DFT results

With SCAN, we obtain for Na2ZnGeO4 [Pmm2] (remark: doubtful: it includes the strain energy of another functional's geometry) a formation enthalpy of -1.70 eV per atom.
Calculations on CoCu3 [R-3m] with PBE yield a formation enthalpy of 0.08 eV per atom.
With r²SCAN, we obtain for TaNb [Pm-3m] a formation enthalpy of 0.01 eV per atom.
With PBEsol, we obtain for MgCdTe2 [I-42d, tetragonal] a formation enthalpy of -0.60 eV per atom.
With r²SCAN, we obtain for Ti3VO8 [Cm, monoclinic] (remark: doubtful: it includes the strain energy of another functional's geometry) a formation enthalpy of -3.13 eV per atom.
With PBE, we obtain for layered perovskite distrontium ruthenate (remark: doubtful: it includes the strain energy of another functional's geometry) a formation enthalpy of -2.07 eV per atom.
With PBE, we obtain for Zn6SSe5 [P3m1, trigonal] a formation enthalpy of -0.71 eV per atom.
With optB86b-vdW, we obtain for In2Al3N2As3 [R3m, rhombohedral] (remark: doubtful: it includes the strain energy of another functional's geometry) a formation enthalpy of -0.23 eV per atom.